compound	space group	method	⟨ε2^inter⟩ (800–2500 nm)
Au8GaSi2	C2/m	r²SCAN	70
LaRh2GeSi	I4mm	r²SCAN	26
TaPt9Cu2	P4/mmm	r²SCAN	54
YPd12In3	P4/mmm	r²SCAN	35
NiPdSi2	Pmc21	r²SCAN	22
SmCu2Sn2	P4/nmm	r²SCAN	26
HfZr2Si2	P4/mbm	r²SCAN	29
Cu5Zn4	I4/mmm	r²SCAN	6.4
V4WRu	Cmmm	r²SCAN	47
LaCoAl4	Pmma	r²SCAN	32
Ti4GaSnN2	P-6m2	r²SCAN	34
FeRu	P4/mmm	r²SCAN	58
La2YAlO	P4/mmm	r²SCAN	27
ScZrCSe	P-3m1	r²SCAN	16
Zr5S8	C2/m	r²SCAN	14
MgPdAgGa	F-43m	r²SCAN	7.7